According to r2SCAN meta-GGA, the (11-20) surface of PbSbAsO6 in P312 (7.8 Å film) has an ionization energy of 7.57 eV. According to DFT (PBEsol), orthorhombic TiSnS₄(1 1 0) in Imma (film thickness 7.5 Å) has an ionization energy of 6.10 eV. At the DFT (PBEsol) level, alpha-cristobalite silicon dioxide(0 0 1) in P4₁2₁2 (film thickness 8.8 Å) shows an ionization energy of 8.09 eV. When SiO2 (amorphous) is measured, the ionisation energy is 9.4 eV. According to DFT (PBE), zircon-type lanthanum orthovanadate(1 0 0) (film thickness 7.5 Å) has an ionization energy of 6.97 eV.